| crystal | symmetry | functional | states at Fermi level with spin-orbit coupling [per eV per atom] |
|---|---|---|---|
| La₆MnBi₂ | P6̄2m, no. 189 | r2SCAN+rVV10 | 0.61 |